At the DFT-LDA level, Ta_W (site 1 of 4) in S7SeW4 in P3m1, no. 156 (1-in-16 replacement) (remark: doubtful: it includes the strain energy of another functional's geometry) shows a substitutional energy of -0.7 eV.
According to PET-OMat-S (machine-learned potential), Ba_Sr in tetragonal strontium hafnate (1-in-8 replacement) has a substitutional energy of 0.3 eV.
According to DFT-LDA, Hg_Ga in GaInSe2 in P6_3mc, no. 186 ((0001)-oriented, in-plane biaxial strain of -1.5%, 1 of 8 sites doped) (remark: doubtful: it includes the strain energy of another functional's geometry) has a substitutional energy of 1.0 eV.
At the rev-vdW-DF2 level, As_S (next to 3 Ta) in S4TaW in P-6m2, no. 187 (1-in-16 replacement) shows a substitutional energy of 2.4 eV.
At the GGA-PBEsol level, Co_Li in lithium nitrate (LiNO3) in R-3c, no. 167 (1-in-8 replacement) (remark: doubtful) shows a substitutional energy of 3.9 eV.
At the PET-OMat-S (machine-learned potential) level, a vanadium-on-Mo substitution in MoSi6Ti2 in C222, no. 21 (1-in-4 replacement) shows a substitutional energy of 0.1 eV.
According to r²SCAN, N_Se (4-fold site) in Ag4CsSe3 in P4/mmm, no. 123 (1-in-12 replacement) has a substitutional energy of 4.3 eV.
According to GGA-PBE, S_P in Al2Ga2N3P in P3m1, no. 156 (1-in-4 replacement) (remark: doubtful: it includes the strain energy of another functional's geometry) has a substitutional energy of -0.2 eV.
According to GGA-PBEsol, Bi_In in InMo3Se3 in P6_3/m, no. 176 (1-in-4 replacement) (remark: doubtful: it includes the strain energy of another functional's geometry) has a substitutional energy of 1.8 eV.
According to MACE-MPA-0+D3(BJ) (machine-learned potential), C_N (site 2 of 4) in Al3N4Y in P3m1, no. 156 (1-in-16 replacement) has a substitutional energy of 3.8 eV.
At the GGA-PBE level, Bi_Se in a sheet of PtSSe (1-in-12 replacement) (remark: doubtful: it includes the strain energy of another functional's geometry) shows a substitutional energy of 1.2 eV.
According to DFT-LDA, Sb_Te in alpha-germanium telluride in R3m, no. 160 (1-in-16 replacement) has a substitutional energy of 0.6 eV.
According to DFT-LDA, Ta_Nb in C2NbSi in P6_3mc, no. 186 (1-in-8 replacement) has a substitutional energy of -0.1 eV.
At the DFT-LDA level, Cl substituting for Se (next to 2 Ti and 1 Zr) in a sheet of ZrTiSe4 (1 in 24) (remark: doubtful: it includes the strain energy of another functional's geometry) shows a substitutional energy of -1.3 eV.
At the r²SCAN level, Ge substituting for Si (site 2 of 3) in Si5C in I-4m2 (1 in 45) shows a substitutional energy of 0.2 eV.
At the GGA-PBE level, Bi substituting for Ti in SrTiO3 in Pm (1 in 6) shows a substitutional energy of 8.4 eV.
At the PBE+D3(BJ) level, Se_S (next to 3 Cd and 1 Hg) in Cd2Hg4S3Te3 in P3m1, no. 156 (1-in-9 replacement) (remark: doubtful: it includes the strain energy of another functional's geometry) shows a substitutional energy of 0.1 eV.
According to GGA-PBEsol, Y substituting for Zr (site 2 of 2) in HfZr3O8 in P-4m2 (1 in 12) has a substitutional energy of 2.3 eV.
At the revPBE level, P_S (site 2 of 2) in Pb4S3Se in R-3m, no. 166 (1-in-12 replacement) (remark: doubtful: it includes the strain energy of another functional's geometry) shows a substitutional energy of 1.8 eV.
At the r²SCAN level, Te_Sb in AlInSb2 in P-4m2, no. 115 (1-in-16 replacement) shows a substitutional energy of 0.5 eV.
At the PBE+D3 level, In_Ge (site 4 of 9) in Ge9Si in R3m, no. 160 (1-in-36 replacement) (remark: doubtful: it includes the strain energy of another functional's geometry) shows a substitutional energy of 0.7 eV.
At the PBE+D3(BJ) level, W substituting for Mo (site 1 of 4) in Mo4S5Se3 in P3m1 (1 in 12) shows a substitutional energy of 0.3 eV.
According to r²SCAN, F_C in CNZr3 in R3c, no. 161 (1-in-6 replacement) has a substitutional energy of -2.7 eV.
According to GGA-PBEsol, H_O (site 3 of 6) in NbO10Ta3 in Amm2, no. 38 (1-in-20 replacement) has a substitutional energy of 4.7 eV.
According to optB88-vdW, Te_Br in bromargyrite (silver bromide) (1-in-16 replacement) (remark: doubtful: it includes the strain energy of another functional's geometry) has a substitutional energy of 1.8 eV.
According to GGA-PBEsol, Ge_Al (site 1 of 3) in Al3AsNP in Imm2, no. 44 (1-in-15 replacement) has a substitutional energy of 1.3 eV.
According to r2SCAN+rVV10, Sb substituting for Sn in SnMoS2Se2 in P3m1 (1 in 4) (remark: doubtful: it includes the strain energy of another functional's geometry) has a substitutional energy of 0.9 eV.
According to SevenNet-l3i5+D3(BJ) (machine-learned potential), Sb_Te in Cd2SeTe in P3m1, no. 156 (1-in-9 replacement) has a substitutional energy of 1.2 eV.
According to rev-vdW-DF2, Sn_Al (site 1 of 3) in Al6NbW in Cmmm, no. 65 (1-in-24 replacement) (remark: doubtful: it includes the strain energy of another functional's geometry) has a substitutional energy of 2.1 eV.
According to MACE-MPA-0 (machine-learned potential), Zn_Al in Al3Hf4 in Cmmm, no. 65 (1-in-12 replacement) has a substitutional energy of 0.4 eV.
At the GGA-PBEsol level, Br substituting for Te in Sn3Se2Te in P-3m1 (1 in 4) (remark: doubtful: it includes the strain energy of another functional's geometry) shows a substitutional energy of -0.2 eV.
According to GGA-PBEsol, Si substituting for Ga in GaBP2 in P3m1 (1 in 9) has a substitutional energy of 0.6 eV.